{"formula": "rhombohedral Ti2VMoC4(11-20) slab", "sg": "R3m", "case": "4.5 Å film", "xc": "r2SCAN+SOC", "computed band gap [eV]": 0.00}
{"formula": "ScAgGe", "sg": "P-62m", "case": "(10-10) surface, 13.8 Å film", "xc": "DFT-PBEsol", "computed band gap [eV]": 0.00}
{"formula": "orthorhombic KNOF2(100) slab", "sg": "Pnma", "case": "10.3 Å film", "xc": "DFT-HSE06", "computed band gap [eV]": 4.91}
{"formula": "monoclinic PbGe2Br6", "sg": "C2/m", "case": "isolated sheet, 2 layers", "xc": "DFT (LDA)", "computed band gap [eV]": 2.18}